{"formula": "Zn2GeO4", "sg": "R-3", "case": "neutral O vacancy (site 3 of 4), 42-atom cell, from the pure elements", "xc": "DFT (LDA)", "remark": "doubtful: it includes the strain energy of another functional's geometry", "formation energy [eV]": 4.30}
{"formula": "Ti3AgAl4", "sg": "P2/m", "case": "neutral Ti vacancy (next to 8 Al and 4 Ti), 32-atom cell, from the pure elements", "xc": "DFT (LDA)", "remark": "doubtful: it includes the strain energy of another functional's geometry", "formation energy [eV]": 2.02}
{"formula": "Cr2CaB6", "sg": "Immm", "case": "Ca_Cr[0] defect, 27-atom cell, μi = μi(pure element)", "xc": "r2SCAN+rVV10", "remark": "doubtful: it includes the strain energy of another functional's geometry", "formation energy [eV]": 5.29}
{"formula": "Cu3Si (tricopper silicide)", "sg": "Pmmn", "case": "Cu_Si[0] defect, Si-rich case, periodic cell with 32 atoms", "xc": "vdW-DF2", "remark": "doubtful: it includes the strain energy of another functional's geometry", "formation energy [eV]": -0.91}
{"formula": "FeB-type HfSi", "sg": "Pnma", "case": "neutral Si vacancy, 32-atom cell, Si-rich", "xc": "DFT-PBEsol", "formation energy [eV]": 2.84}
{"formula": "Ru4Rh3", "sg": "P63/m", "case": "neutral Rh vacancy, 28-atom cell, Ru-rich", "xc": "DFT (LDA)", "remark": "doubtful: it includes the strain energy of another functional's geometry", "formation energy [eV]": 2.65}
{"formula": "Heusler AlCo2Hf", "case": "V_Co[0] defect, 32-atom cell, μi = μi(pure element)", "xc": "DFT (r2SCAN)", "remark": "doubtful", "formation energy [eV]": 1.20}
{"formula": "Zn3Zr2", "sg": "P4/mbm", "case": "V_Zn[0] defect (9-fold site), Zr-rich case, periodic cell with 30 atoms", "xc": "DFT-PBEsol", "formation energy [eV]": 1.31}
{"formula": "InIrY2", "sg": "P4/mmm", "case": "Y_Ir[0] defect, 32-atom cell, μi = μi(pure element)", "xc": "DFT (r2SCAN)", "formation energy [eV]": 2.73}
{"formula": "Cd4ZnTe5", "sg": "I-4", "case": "neutral Zn-on-Cd antisite, 30-atom cell, from the pure elements", "xc": "DFT (r2SCAN)", "formation energy [eV]": 0.08}
{"formula": "ordered Cd0.4Zn0.6Te", "sg": "Cm", "case": "H_i[0] defect, 30-atom cell, μi = μi(pure element)", "xc": "BEEF-vdW", "remark": "doubtful: it includes the strain energy of another functional's geometry", "formation energy [eV]": 2.16}
{"formula": "Al3B2P3As2", "sg": "R3m", "case": "Al_B[0] defect (next to 1 P), 70-atom cell, μi = μi(pure element)", "xc": "MACE-MPA-0 (machine-learned potential)", "formation energy [eV]": -1.22}
{"formula": "ordered MoP1.5As0.5", "sg": "Cm", "case": "As_P[0] defect (next to 1 As and 4 Mo), 36-atom cell, μi = μi(pure element)", "xc": "MACE-MPA-0 (machine-learned potential)", "formation energy [eV]": 0.82}
{"formula": "CoVSi", "sg": "P-62m", "case": "v_Si[0] defect (next to 3 Co and 6 V), 27-atom cell, μi = μi(pure element)", "xc": "PET-OMat-S (machine-learned potential)", "formation energy [eV]": 3.33}
{"formula": "CdHg3Zn2S6", "sg": "P3m1", "case": "neutral S vacancy (site 6 of 6), 36-atom cell, from the pure elements", "xc": "PET-OMat-S+D3(BJ) (machine-learned potential)", "formation energy [eV]": 2.04}
{"formula": "AlBrI2", "sg": "Cm", "case": "Al_i[0] defect, 36-atom cell, μi = μi(pure element)", "xc": "r2SCAN+D4", "remark": "doubtful: it includes the strain energy of another functional's geometry", "formation energy [eV]": 2.75}
{"formula": "Al3Ag2", "sg": "R-3m", "case": "V_Ag[0] defect, Al-rich case, periodic cell with 35 atoms", "xc": "MACE-MPA-0 (machine-learned potential)", "formation energy [eV]": 0.50}
{"formula": "Ga4AlAs2Sb3", "sg": "Cm", "case": "neutral Al-on-Ga antisite (next to 4 Sb), 30-atom cell, from the pure elements", "xc": "DFT-PBEsol", "formation energy [eV]": 0.03}
{"formula": "ZnAl2Se4 (zinc aluminum selenide)", "sg": "P-42m", "case": "V_Al[0] defect, 56-atom cell, μi = μi(pure element)", "xc": "DFT (r2SCAN)", "formation energy [eV]": 4.60}
{"formula": "CrW8", "sg": "I4/mmm", "case": "Cr_W[0] defect (14-fold site), W-rich case, periodic cell with 27 atoms", "xc": "DFT-PBEsol", "formation energy [eV]": 0.04}
{"formula": "ScMnAl", "sg": "Imma", "case": "neutral Sc-on-Al antisite, 36-atom cell, from the pure elements", "xc": "hybrid DFT (HSE06)", "remark": "doubtful: it includes the strain energy of another functional's geometry", "formation energy [eV]": -15.28}
{"formula": "IrCuGeS4", "sg": "Imma", "case": "S_Ir[0] defect, 28-atom cell, μi = μi(pure element)", "xc": "mBEEF", "remark": "doubtful: it includes the strain energy of another functional's geometry", "formation energy [eV]": 4.47}
{"formula": "Ru5CuAl6", "sg": "Immm", "case": "neutral N interstitial, 24-atom cell, from the pure elements", "xc": "vdW-DF-C09", "remark": "doubtful: it includes the strain energy of another functional's geometry", "formation energy [eV]": 0.58}
{"formula": "BaHfS3", "sg": "R-3c", "case": "neutral Ba vacancy, 30-atom cell, from the pure elements", "xc": "r2SCAN+rVV10", "formation energy [eV]": 8.27}